Relaxed structures from a DFT study of interstitial H near the interface of HfO2 on Ga-terminated GaAs(001)

They can include metastable forms and reference structures, such as a clean host or a free molecule. Learned potentials proposed many of the starting structures, and made any amorphous part.

A periodic cell (As80Ga96H5Hf76O174, charge +1), relaxed in HSE06:
431
Lattice="11.3358 11.3358 0 -11.3358 11.3358 0 0.2078 -0.655 27.7449" pbc="T T T"
Ga -5.809 8.346 0.234
Ga 5.488 8.281 0.22
Ga -7.973 10.879 0.214
Ga 3.38 10.857 0.195
Ga -3.033 11.71 0.226
Ga -0.256 3.024 0.37
Ga 2.502 5.537 0.444
Ga 8.457 11.428 0.433
Ga -5.423 14.023 0.423
Ga 5.912 14.13 0.447
Ga -0.273 14.401 0.374
Ga 2.52 16.902 0.474
Ga 0.425 8.173 0.566
Ga 0.405 19.502 0.588
Ga -2.606 5.568 0.783
Ga -2.651 16.918 0.773
As -4.134 9.789 1.533
As 7.173 9.677 1.611
As 4.386 12.632 1.621
As -6.981 12.626 1.663
As -1.399 12.719 1.745
As 4.231 18.238 1.749
As -1.33 1.346 1.808
As 4.205 6.868 1.752
As -9.646 9.821 1.772
As 1.695 9.831 1.762
As 1.346 4.061 1.898
As 1.356 15.407 1.899
As -4.177 15.479 1.936
As -4.156 4.182 1.974
As -1.19 7.054 2.005
As -1.199 18.362 2.018
Ga -11.154 11.234 3.137
Ga -5.525 11.18 3.079
Ga 5.811 11.185 3.086
Ga 0.133 11.259 3.074
Ga 2.946 14.004 3.14
Ga -5.633 5.631 3.246
Ga 2.92 8.341 3.248
Ga -2.74 8.535 3.168
Ga -8.402 14 3.162
Ga -5.63 16.927 3.227
Ga -2.72 19.812 3.233
Ga -2.733 2.701 3.303
Ga -2.74 14.057 3.294
Ga 2.93 19.679 3.258
Ga 0.109 5.554 3.395
Ga 0.117 16.881 3.406
As -4.151 7.051 4.584
As -6.957 9.811 4.577
As 4.374 9.806 4.567
As -1.278 9.888 4.578
As -9.803 12.626 4.616
As -4.171 12.596 4.605
As 1.52 12.624 4.571
As 7.167 12.588 4.612
As -7.018 15.462 4.605
As 4.323 15.466 4.595
As -4.167 18.346 4.601
As -1.271 21.209 4.606
As -1.349 4.131 4.716
As 1.549 6.976 4.727
As -1.349 15.464 4.721
As 1.554 18.311 4.731
Ga -2.786 5.596 6.049
Ga -5.563 8.424 6.033
Ga 0.085 8.432 6.039
Ga 5.767 8.416 6.029
Ga -8.387 11.199 6.027
Ga 2.93 11.201 6.002
Ga 8.626 11.241 6.05
Ga -2.711 11.25 6.037
Ga 0.122 14.033 6.043
Ga -5.568 14.052 6.012
Ga 5.766 14.057 6.008
Ga 0.116 2.703 6.056
Ga 2.962 5.542 6.092
Ga -2.784 16.913 6.065
Ga 2.964 16.875 6.09
Ga 0.094 19.756 6.06
As -1.34 7.005 7.432
As -4.141 9.831 7.432
As 7.188 9.822 7.433
As -6.975 12.639 7.423
As 4.351 12.635 7.404
As 1.527 15.45 7.449
As -1.342 18.332 7.442
As -1.306 1.315 7.482
As -4.176 4.149 7.468
As 1.524 4.121 7.455
As -6.957 6.99 7.47
As 4.374 6.992 7.474
As -9.817 9.817 7.486
As 1.513 9.82 7.474
As -1.3 12.648 7.476
As -4.176 15.474 7.481
Ga 2.976 2.728 8.845
Ga 0.083 5.556 8.815
Ga 5.769 11.244 8.841
Ga 2.978 14.059 8.839
Ga 0.085 16.882 8.815
Ga 0.092 -0.106 8.915
Ga -2.727 2.737 8.893
Ga -5.569 5.58 8.914
Ga 5.769 5.583 8.916
Ga -8.397 8.386 8.901
Ga -2.758 8.409 8.851
Ga 2.931 8.392 8.897
Ga 8.574 8.403 8.855
Ga -5.556 11.244 8.853
Ga 0.095 11.232 8.914
Ga -2.719 14.064 8.898
As 1.506 18.239 10.247
As 1.578 1.33 10.26
As 4.342 4.148 10.3
As -1.31 4.187 10.29
As 1.501 6.911 10.254
As -4.153 7.029 10.306
As 7.182 7.026 10.319
As -6.955 9.835 10.285
As -1.389 9.818 10.285
As 4.376 9.836 10.282
As 9.94 9.818 10.283
As -4.15 12.632 10.298
As 7.174 12.638 10.286
As 1.583 12.667 10.261
As -1.302 15.513 10.294
As 4.341 15.474 10.297
Ga 0.206 2.791 11.632
Ga 0.019 8.317 11.585
Ga 0.22 14.129 11.644
Ga 0.023 19.65 11.569
Ga 2.899 5.521 11.743
Ga -2.731 5.621 11.703
Ga -8.358 11.265 11.7
Ga 2.986 11.272 11.703
Ga -5.555 14.069 11.693
Ga 5.779 14.068 11.701
Ga 2.896 16.846 11.74
Ga -2.721 16.948 11.706
Ga -5.554 8.457 11.753
Ga 5.776 8.462 11.756
Ga -2.837 11.167 11.786
Ga 8.483 11.17 11.773
As -1.246 1.342 12.893
As -9.824 9.699 12.859
As 1.521 9.706 12.862
As -1.224 12.675 12.905
As -6.996 6.992 13.044
As -4.158 4.226 13.112
As 4.342 7 13.066
As -4.148 15.546 13.112
As 1.523 4.105 13.248
As -1.38 7.018 13.169
As -6.95 12.704 13.172
As 4.391 12.701 13.184
As -1.356 18.346 13.16
As -4.26 9.8 13.349
As 7.063 9.813 13.349
As 1.526 15.447 13.268
Ga -0.144 10.884 14.088
Ga 11.168 10.88 14.064
Ga -2.732 2.641 14.244
Ga -2.717 13.966 14.253
Ga 2.768 8.283 14.395
Ga 2.792 19.627 14.385
Ga 5.583 5.464 14.474
Ga 0.265 5.823 14.478
Ga 5.575 16.82 14.483
Ga 0.281 17.176 14.514
Ga 3.262 2.98 14.643
Ga -2.626 8.504 14.718
Ga 8.711 8.499 14.671
Ga -5.314 11.664 14.68
Ga 6.002 11.659 14.725
Ga 3.271 14.315 14.656
O 9.818 9.953 14.948
O -3.728 12.599 14.912
O 7.559 12.644 14.921
O -1.5 9.954 14.962
O 1.604 6.99 15.059
O 1.658 18.308 15.082
O 4.281 4.39 15.302
O 4.295 15.721 15.318
H -7.978 9.276 15.443
H 3.298 9.286 15.479
O -10.782 11.224 15.732
O 0.598 11.196 15.756
O -2.275 2.978 16.034
O -2.282 14.308 16.049
O 5.964 6.03 16.191
O -5.402 6.099 16.186
O 3.135 13.32 16.162
O -8.226 13.383 16.184
O -0.208 5.418 16.251
O 8.244 7.771 16.341
O -0.246 16.782 16.271
O -3.13 7.807 16.388
O -0.47 8.097 16.509
O 5.847 12.119 16.541
O -5.505 12.186 16.473
O -0.41 19.462 16.491
O 5.496 9.034 16.749
O -5.843 9.127 16.825
Hf 10.479 10.188 16.95
Hf -0.842 10.186 16.959
Hf -9.684 12.256 17.028
Hf -3.499 12.792 17.014
Hf 7.842 12.806 17.012
Hf 1.353 6.963 17.124
O 3.427 7.208 17.084
Hf 1.692 12.244 17.058
Hf 1.43 18.366 17.142
O 0.765 2.762 17.164
O -8.013 11.134 17.161
O -2.556 11.152 17.209
O 8.768 11.151 17.205
O 0.787 14.099 17.151
O 3.49 18.613 17.178
Hf -0.93 3.827 17.285
Hf 4.222 5.228 17.255
O 3.368 11.099 17.314
Hf -0.916 15.157 17.284
Hf 4.231 16.601 17.259
Hf 6.449 7.535 17.445
Hf -4.947 7.585 17.496
O 2.197 5.121 17.643
O 2.206 16.492 17.638
Hf 3.754 9.189 17.728
O 1.659 8.946 17.758
O 1.702 20.33 17.799
Hf -1.638 7.35 17.924
Hf -7.54 9.341 17.867
Hf -6.784 12.721 17.947
Hf -1.586 18.655 17.874
Hf 4.58 12.762 18.013
O 0.043 0.272 18.196
O 0.049 11.618 18.199
O -2.083 5.32 18.288
O -7.26 14.807 18.285
O 4.065 14.824 18.271
O -2.073 16.642 18.3
O -2.146 2.339 18.56
O -4.785 13.302 18.628
O 6.589 13.402 18.595
O -2.169 13.676 18.573
O -5.995 6.076 18.713
O 5.318 6.115 18.693
O -1.04 20.485 18.734
O -1.032 9.168 18.754
Hf 1.973 3.538 18.864
O 0.182 6.925 18.878
O -3.445 7.838 18.917
O 7.921 7.792 18.88
Hf 1.981 14.906 18.869
O 0.21 18.278 18.857
O -8.859 12.858 18.969
O 2.465 12.895 18.985
O -0.082 3.87 19.2
O -6.431 11.17 19.174
O -0.075 15.2 19.198
O 4.95 8.53 19.301
O -6.333 8.468 19.356
O 4.932 11.515 19.493
Hf 0.889 8.974 19.66
Hf 0.872 20.297 19.669
Hf -0.764 1.142 19.835
Hf -0.746 12.48 19.85
O 2.524 7.328 20.042
O 2.705 10.082 20.049
O -8.637 10.077 20.06
O 2.512 18.662 20.072
Hf -1.728 4.716 20.177
Hf -1.723 16.04 20.188
Hf -3.684 13.46 20.293
Hf 7.639 13.471 20.305
O -2.507 11.802 20.444
O 8.812 11.797 20.417
Hf -6.851 6.773 20.516
Hf 4.498 6.779 20.525
O 2.241 4.587 20.591
O 2.279 15.919 20.616
O 0.216 10.751 20.668
O 0.201 22.078 20.675
O -3.638 4.142 20.814
Hf 7.921 8.056 20.82
Hf -6.479 9.998 20.796
Hf 4.838 10.015 20.769
O -3.64 15.451 20.826
Hf -3.419 8.078 20.86
O 0.765 1.878 21.06
O -1.639 2.758 21.083
O -2.087 6.547 21.083
Hf 2.297 11.776 21.128
O 0.789 13.215 21.062
O -1.607 14.099 21.091
O -2.092 17.867 21.102
O 6.755 9.69 21.246
Hf -9.069 11.763 21.151
O 4.994 4.783 21.29
O -4.919 6.848 21.321
O 6.44 6.808 21.319
O -4.577 9.713 21.307
O 5.005 16.14 21.269
Hf 1.417 6.394 21.466
O 0.442 8.189 21.508
O -0.199 16.436 21.545
Hf 1.439 17.722 21.514
O 0.439 19.513 21.528
O -0.221 5.089 21.557
O -2.1 9.413 21.644
O 9.238 9.391 21.611
O -7.867 13.53 21.715
O -4.612 12.508 21.802
O 6.762 12.502 21.829
O 3.496 13.518 21.761
O 4.383 8.337 21.951
O -6.977 8.356 21.956
O -7.22 11.273 22.136
Hf 3.367 4.078 22.235
Hf 8.047 10.948 22.244
O 4.096 11.213 22.204
Hf -3.274 10.977 22.28
Hf 3.428 15.417 22.27
Hf -0.108 3.136 22.448
Hf -4.669 5.046 22.364
O 3.189 6.227 22.419
Hf -0.06 14.483 22.445
Hf -4.681 16.311 22.396
O 3.209 17.562 22.458
Hf -0.271 9.872 22.621
Hf -0.292 21.189 22.621
O -9.755 10.757 22.774
O 1.596 10.771 22.76
Hf -1.315 6.328 23.086
Hf -1.321 17.651 23.084
O 1.61 3.861 23.236
O -1.445 11.526 23.177
O 9.856 11.511 23.183
O 1.651 15.237 23.238
O -3.373 6.35 23.305
O -3.377 17.579 23.334
Hf 4.638 12.742 23.396
Hf -6.651 12.812 23.379
O 6.313 14.489 23.395
O 0.67 6.425 23.515
O 0.659 17.773 23.544
O -1.465 4.245 23.569
O -4.994 14.39 23.57
O -1.42 15.592 23.552
O -1.219 8.333 23.735
O -1.26 19.658 23.727
Hf 4.124 7.638 23.833
Hf -7.202 7.671 23.847
O 5.551 5.616 24.04
O -5.793 5.678 24.033
O 0.329 13.34 24.035
O 0.239 1.999 24.053
O -3.717 10.319 24.097
O 7.609 10.253 24.053
O 3.883 3.403 24.19
O 3.91 14.749 24.242
O -7.021 9.803 24.428
O 2.28 8.298 24.524
O 4.346 9.768 24.453
O 2.963 12.441 24.53
O -8.399 12.456 24.493
O 2.275 19.647 24.546
O -5.329 8.047 24.577
O 6.008 7.964 24.556
Hf -8.954 10.394 24.715
Hf 2.398 10.376 24.699
O 0.162 10.238 24.786
O 5.941 12.136 24.849
O 0.117 21.558 24.797
O -5.49 12.073 24.853
Hf -0.834 0.688 25.146
Hf 1.887 2.897 25.08
Hf -0.784 12.061 25.14
Hf 7.072 13.853 25.09
Hf 1.91 14.276 25.099
O 3.325 6.125 25.21
O 3.338 17.499 25.249
O -1.712 6.309 25.274
Hf -3.963 6.595 25.251
Hf 6.174 9.793 25.277
Hf -5.211 9.915 25.296
O -2.206 13.506 25.307
Hf -4.221 13.699 25.318
O -1.736 17.636 25.294
Hf -3.961 17.841 25.28
O -2.315 2.105 25.425
O -3.604 4.468 25.406
Hf 1.382 6.569 25.404
Hf 1.383 17.917 25.427
O -3.577 15.729 25.524
Hf -1.497 4.304 25.591
O 0.573 4.58 25.588
Hf -1.428 8.809 25.632
Hf -1.49 15.587 25.57
O 0.613 15.918 25.595
Hf -1.46 20.088 25.629
Hf 4.719 4.685 25.67
Hf 4.729 16.096 25.696
O -3.336 8.366 26.118
O 7.942 8.351 26.106
O 0.494 1.759 26.454
O 9.55 10.62 26.529
O -1.756 10.687 26.471
O 0.517 13.146 26.461
O 3.063 3.869 26.641
O 0.09 7.917 26.553
O -8.867 10.637 26.63
O 2.478 10.606 26.617
O -5.615 14.408 26.637
O 5.807 14.403 26.594
O 0.07 19.241 26.568
O 5.833 6.219 26.685
O -5.464 6.264 26.696
O 3.119 15.237 26.681
H 8.223 12.751 27.073
O -6.255 9.289 27.179
O 5.109 9.257 27.191
O -4.043 12.255 27.198
H -3.034 5.818 27.417
O 1.774 6.303 27.506
O 7.502 12.241 27.488
H -3.112 17.263 27.503
O 1.772 17.652 27.528
O -1.314 3.678 27.577
O -1.303 15.079 27.577

A periodic cell (As80Ga96H5Hf76O174, net moment 1 μB), relaxed in HSE06:
431
Lattice="11.3358 11.3358 0 -11.3358 11.3358 0 0.2078 -0.655 27.7449" pbc="T T T"
Ga -5.82 8.329 0.23
Ga 5.504 8.277 0.24
Ga -7.976 10.864 0.21
Ga 3.396 10.855 0.205
Ga -3.029 11.697 0.234
Ga -0.263 3.032 0.366
Ga -5.418 14.016 0.436
Ga 5.856 14.164 0.437
Ga -0.269 14.39 0.371
Ga 2.482 16.908 0.449
Ga 2.512 5.527 0.455
Ga 0.427 8.161 0.577
Ga 9.131 10.761 0.573
Ga 0.348 19.548 0.556
Ga -2.623 5.576 0.774
Ga -2.642 16.911 0.774
As -4.14 9.777 1.535
As 7.167 9.637 1.643
As 4.381 12.634 1.637
As -6.985 12.617 1.662
As -1.396 12.71 1.749
As 4.211 18.227 1.739
As -1.342 1.353 1.794
As 4.205 6.861 1.762
As -9.658 9.823 1.767
As 1.697 9.825 1.765
As 1.343 4.054 1.902
As 1.356 15.4 1.897
As -4.174 15.478 1.942
As -4.169 4.177 1.964
As -1.193 7.042 2.012
As -1.204 18.362 2.02
Ga -5.53 11.171 3.078
Ga 0.134 11.249 3.078
Ga 5.817 11.176 3.073
Ga -11.153 11.261 3.134
Ga 2.938 13.992 3.145
Ga -5.645 5.624 3.238
Ga -2.743 8.527 3.169
Ga -8.407 13.99 3.164
Ga -5.634 16.919 3.236
Ga 2.916 19.675 3.244
Ga 2.92 8.334 3.254
Ga 8.573 14.023 3.293
Ga -2.74 14.05 3.296
Ga -2.762 19.766 3.253
Ga 0.105 5.543 3.399
Ga 0.11 16.875 3.396
As -4.161 7.043 4.581
As -6.965 9.801 4.573
As 4.372 9.802 4.572
As -1.282 9.881 4.581
As -9.797 12.622 4.633
As -4.174 12.588 4.605
As 1.513 12.616 4.58
As 7.159 12.574 4.617
As -7.023 15.451 4.608
As 4.316 15.46 4.597
As -4.177 18.311 4.64
As -1.281 21.2 4.584
As -1.36 4.114 4.708
As 1.544 6.968 4.732
As -1.349 15.457 4.724
As 1.547 18.306 4.727
Ga -2.791 5.584 6.042
Ga -5.57 8.418 6.03
Ga 0.08 8.424 6.042
Ga 5.759 8.409 6.037
Ga -8.386 11.189 6.032
Ga -2.715 11.244 6.038
Ga 2.927 11.19 6.005
Ga 8.63 11.227 6.042
Ga -5.57 14.042 6.013
Ga 0.117 14.027 6.047
Ga 5.761 14.05 6.007
Ga 0.085 19.758 6.046
Ga 0.11 2.698 6.056
Ga 2.958 5.534 6.094
Ga -2.785 16.89 6.085
Ga 2.959 16.873 6.089
As -1.348 6.996 7.431
As -4.148 9.825 7.434
As 7.186 9.818 7.434
As -6.976 12.63 7.426
As 4.346 12.63 7.406
As -1.341 18.329 7.441
As -1.311 1.307 7.482
As -4.179 4.142 7.469
As 1.518 4.116 7.457
As -6.962 6.987 7.473
As 4.366 6.985 7.481
As -9.824 9.81 7.485
As 1.505 9.814 7.479
As -1.307 12.644 7.481
As 1.523 15.448 7.451
As -4.182 15.457 7.495
Ga 2.973 2.721 8.843
Ga 0.077 5.551 8.815
Ga 5.767 11.241 8.841
Ga 2.974 14.055 8.839
Ga 0.083 16.881 8.816
Ga 0.091 -0.108 8.916
Ga -2.728 2.73 8.894
Ga -5.569 5.578 8.912
Ga 5.764 5.576 8.919
Ga -8.404 8.383 8.901
Ga -2.763 8.402 8.85
Ga 2.924 8.386 8.901
Ga 8.573 8.399 8.853
Ga -5.559 11.24 8.856
Ga 0.088 11.227 8.916
Ga -2.723 14.055 8.908
As 1.576 1.329 10.263
As 4.335 4.141 10.3
As -1.31 4.181 10.293
As 1.494 6.905 10.254
As -4.151 7.021 10.313
As 7.184 7.021 10.316
As -6.961 9.832 10.286
As -1.398 9.814 10.285
As 4.371 9.835 10.282
As 9.938 9.814 10.283
As -4.158 12.629 10.305
As 7.172 12.634 10.29
As 1.577 12.664 10.261
As -1.306 15.514 10.298
As 4.339 15.476 10.294
As 1.5 18.238 10.254
Ga 0.212 2.795 11.642
Ga 0.015 8.314 11.582
Ga 0.216 14.129 11.643
Ga 0.016 19.649 11.578
Ga 2.891 5.513 11.742
Ga -2.723 5.614 11.713
Ga -5.559 8.454 11.75
Ga 5.774 8.455 11.748
Ga -8.36 11.266 11.704
Ga 2.976 11.266 11.704
Ga -5.559 14.073 11.7
Ga 5.777 14.073 11.697
Ga 2.896 16.846 11.741
Ga -2.723 16.949 11.714
Ga -2.846 11.163 11.786
Ga 8.485 11.167 11.775
As -1.241 1.341 12.894
As -9.824 9.696 12.863
As 1.513 9.697 12.864
As -1.235 12.676 12.898
As -6.995 6.99 13.046
As 4.338 6.992 13.046
As -4.155 4.219 13.12
As -4.154 15.555 13.123
As -1.37 7.017 13.177
As -6.954 12.71 13.175
As 4.383 12.71 13.174
As -1.369 18.353 13.175
As 1.518 4.117 13.267
As -4.272 9.799 13.347
As 7.063 9.802 13.343
As 1.523 15.451 13.266
Ga -0.167 10.874 14.072
Ga 11.166 10.875 14.067
Ga -2.725 2.633 14.253
Ga -2.722 13.969 14.254
Ga 2.795 8.292 14.393
Ga 2.794 19.627 14.39
Ga 5.584 5.494 14.489
Ga 0.278 5.848 14.518
Ga 5.586 16.828 14.488
Ga 0.279 17.181 14.513
Ga 3.272 2.998 14.651
Ga -2.638 8.502 14.708
Ga 8.696 8.501 14.706
Ga -5.319 11.668 14.68
Ga 6.015 11.668 14.682
Ga 3.274 14.331 14.652
O -3.732 12.6 14.912
O 7.6 12.603 14.913
O -1.521 9.954 14.957
O 9.812 9.955 14.953
O 1.655 6.979 15.09
O 1.654 18.315 15.084
O 4.298 4.4 15.314
O 4.301 15.734 15.314
H -7.963 9.276 15.44
H 3.374 9.275 15.444
O -10.779 11.219 15.732
O 0.559 11.216 15.738
O -2.291 2.977 16.048
O -2.29 14.313 16.049
O -5.388 6.095 16.195
O 5.945 6.095 16.197
O -8.216 13.375 16.175
O 3.122 13.37 16.175
O -0.247 5.448 16.272
O -0.242 16.779 16.267
O -3.108 7.804 16.384
O 8.223 7.805 16.384
O -0.418 8.128 16.505
O -5.509 12.187 16.473
O 5.826 12.183 16.477
O -0.422 19.461 16.499
O -5.834 9.117 16.833
O 5.502 9.117 16.845
Hf -0.858 10.192 16.957
Hf 10.477 10.193 16.952
Hf -9.683 12.265 17.021
Hf 1.656 12.263 17.025
Hf -3.507 12.796 17.017
Hf 7.827 12.796 17.018
O 0.773 2.781 17.136
O 0.775 14.113 17.139
Hf 1.428 18.359 17.146
Hf 1.429 7.027 17.152
O 3.492 7.271 17.188
O -8.018 11.129 17.166
O 3.32 11.125 17.172
O -2.575 11.151 17.212
O 8.76 11.151 17.209
O 3.491 18.605 17.18
Hf -0.931 3.832 17.286
Hf 4.235 5.259 17.267
Hf -0.927 15.167 17.285
Hf 4.236 16.594 17.265
Hf -4.934 7.577 17.51
Hf 6.401 7.575 17.513
O 2.208 5.149 17.634
O 2.209 16.483 17.634
O 1.708 8.991 17.801
O 1.706 20.326 17.789
Hf -1.6 7.333 17.894
Hf -7.534 9.336 17.874
Hf 3.804 9.336 17.888
Hf -6.787 12.722 17.948
Hf -1.601 18.671 17.892
Hf 4.55 12.718 17.955
O 0.033 0.297 18.184
O 0.039 11.627 18.19
O -2.069 5.317 18.309
O -7.264 14.812 18.27
O 4.074 14.811 18.269
O -2.069 16.651 18.306
O -2.179 2.344 18.571
O -4.79 13.303 18.632
O 6.544 13.3 18.636
O -2.176 13.677 18.572
O -5.984 6.062 18.718
O 5.351 6.056 18.725
O -1.031 9.163 18.745
O -1.03 20.499 18.737
Hf 1.986 3.554 18.85
O 0.213 6.946 18.869
O -3.414 7.806 18.911
O 7.92 7.801 18.915
Hf 1.99 14.89 18.852
O 0.212 18.282 18.863
O -8.857 12.868 18.956
O 2.484 12.867 18.958
O -0.078 3.849 19.195
O -6.425 11.165 19.17
O 4.908 11.156 19.179
O -0.075 15.188 19.193
O 5.029 8.444 19.369
O -6.307 8.452 19.355
Hf 0.882 8.964 19.672
Hf 0.885 20.301 19.663
Hf -0.749 1.146 19.845
Hf -0.747 12.477 19.849
O -8.62 10.069 20.046
O 2.538 7.323 20.07
O 2.715 10.067 20.059
O 2.535 18.66 20.062
Hf -1.716 4.706 20.195
Hf -1.719 16.035 20.191
Hf -3.683 13.456 20.296
Hf 7.651 13.463 20.299
O -2.506 11.792 20.436
O 8.827 11.798 20.433
Hf 4.515 6.745 20.543
Hf -6.826 6.756 20.533
O 2.274 4.588 20.583
O 2.276 15.924 20.584
O 0.221 10.745 20.675
O 0.219 22.083 20.661
O -3.628 4.121 20.832
Hf -6.463 9.986 20.792
Hf 4.866 9.977 20.805
O -3.627 15.445 20.839
Hf 7.918 8.044 20.857
Hf -3.411 8.052 20.854
O 0.788 1.876 21.057
O -1.613 2.754 21.089
O -2.074 6.535 21.104
Hf -9.049 11.76 21.145
O 0.793 13.209 21.054
O -1.606 14.085 21.085
O -2.081 17.865 21.105
Hf 2.288 11.758 21.155
O 5.025 4.747 21.313
O -4.895 6.81 21.342
O -4.561 9.697 21.292
O 6.766 9.686 21.304
O 5.021 16.106 21.294
O 6.441 6.791 21.357
O -0.19 5.087 21.546
Hf 1.443 6.389 21.495
O 0.449 8.178 21.524
O -0.193 16.422 21.54
Hf 1.442 17.725 21.493
O 0.454 19.518 21.513
O -2.09 9.392 21.641
O 9.242 9.397 21.617
O -7.855 13.512 21.719
O 3.485 13.514 21.723
O -4.601 12.496 21.804
O 6.734 12.491 21.8
O -6.955 8.344 21.951
O 4.381 8.334 21.966
O -7.196 11.26 22.134
O 4.139 11.256 22.147
Hf 3.386 4.061 22.236
Hf 3.399 15.403 22.236
Hf -3.263 10.959 22.273
Hf 8.068 10.958 22.264
Hf -4.665 4.982 22.413
O 3.22 6.21 22.438
Hf -0.07 14.468 22.448
Hf -4.662 16.289 22.429
O 3.217 17.555 22.437
Hf -0.081 3.127 22.454
Hf -0.267 9.855 22.635
Hf -0.274 21.19 22.615
O -9.728 10.749 22.754
O 1.618 10.741 22.767
Hf -1.304 6.319 23.095
Hf -1.31 17.639 23.089
O 1.629 3.876 23.235
O -1.438 11.511 23.174
O 9.887 11.517 23.162
O 1.636 15.226 23.224
O -3.362 6.282 23.332
O -3.366 17.586 23.34
Hf -6.632 12.794 23.387
Hf 4.707 12.794 23.388
O 0.682 6.43 23.532
O 6.332 14.422 23.511
O -1.431 15.574 23.545
O 0.672 17.766 23.521
O -1.43 4.253 23.55
O -4.981 14.379 23.577
O -1.225 8.326 23.744
O -1.242 19.649 23.711
Hf -7.192 7.661 23.846
Hf 4.15 7.637 23.859
O 0.312 1.973 24.034
O -5.779 5.66 24.043
O 0.332 13.315 24.026
O 5.57 5.624 24.06
O -3.708 10.295 24.086
O 7.658 10.26 24.08
O 3.901 3.401 24.197
O 3.897 14.758 24.205
O -7.001 9.785 24.427
O 4.366 9.769 24.45
O -8.366 12.443 24.498
O 2.987 12.445 24.506
O 2.284 19.645 24.515
O -5.312 8.021 24.576
O 6.03 7.984 24.575
O 2.305 8.296 24.55
Hf -8.942 10.383 24.703
Hf 2.431 10.383 24.71
O 0.17 10.226 24.789
O 5.915 12.081 24.834
O 0.145 21.559 24.762
O -5.464 12.058 24.856
Hf -0.815 0.701 25.142
Hf 1.912 2.9 25.08
Hf -0.777 12.045 25.145
Hf 1.917 14.259 25.081
O 3.345 6.122 25.231
O 3.341 17.514 25.246
O -2.22 2.172 25.29
O -1.709 6.29 25.286
Hf -3.947 6.558 25.278
Hf 6.198 9.832 25.3
Hf -5.192 9.882 25.294
O -2.199 13.491 25.308
Hf -4.21 13.688 25.33
Hf 7.111 13.769 25.277
O -1.723 17.617 25.285
Hf -3.947 17.851 25.29
Hf 1.4 6.562 25.419
Hf 1.384 17.908 25.412
O -3.58 4.425 25.492
O -3.577 15.722 25.521
Hf -1.48 4.26 25.572
O 0.603 4.567 25.589
Hf -1.425 8.791 25.642
Hf -1.485 15.579 25.57
O 0.602 15.91 25.573
Hf -1.446 20.118 25.606
Hf 4.742 4.684 25.687
Hf 4.719 16.081 25.679
O -3.336 8.355 26.122
O 7.971 8.35 26.107
O 0.502 1.773 26.453
O -1.756 10.672 26.476
O 9.565 10.662 26.483
O 0.518 13.131 26.458
O 0.103 19.249 26.501
O 0.096 7.907 26.563
O -8.865 10.622 26.62
O 2.498 10.619 26.626
O -5.605 14.398 26.649
O 5.69 14.467 26.613
O 3.086 3.864 26.655
O 5.851 6.217 26.701
O -5.472 6.257 26.695
O 3.067 15.246 26.65
O 7.277 12.484 27.129
O 5.112 9.247 27.2
O -6.252 9.279 27.18
O -4.03 12.256 27.214
H -3.078 5.889 27.478
O 1.779 6.293 27.521
H 8.16 12.379 27.491
H -3.098 17.245 27.493
O 1.73 17.66 27.527
O -1.315 3.696 27.578
O -1.301 15.064 27.577
